r²SCAN gives Ti5Al3 (114) (space group I4/mmm) a WF of 4.39 eV.
r²SCAN gives LaMgAl (011) (space group Imma) a WF of 2.88 eV.